r²SCAN predicts that a defect pair of a P-on-In antisite defect and P-site S (P_In–S_P) in zinc-blende InP (F-43m, No. 216) (net charge +1 e) (remark: such values missed their lab check, which had only other elements; one k-point can split like atoms by about 0.3 eV) has an initial-state shift in P 2p core-electron binding energy (ΔCEBE) from its perfect-crystal value, for a single atom 1.6 Å from the defect center of 1.60 eV, an average change in phosphorus 2p binding energy from its perfect-crystal value for 3 atoms 3.2 Å from the defect center (initial-state approximation) of 0.88 eV, an average change in indium 3d binding energy from its perfect-crystal value for 3 atoms 3.3 Å from the defect center (initial-state approximation) of 0.32 eV, an average change in indium 3d binding energy from its perfect-crystal value for 6 atoms 4.3 Å from the defect center (initial-state approximation) of 0.44 eV and an average change in phosphorus 2p binding energy from its perfect-crystal value for 3 atoms 5.3 Å from the defect center (initial-state approximation) of 0.13 eV.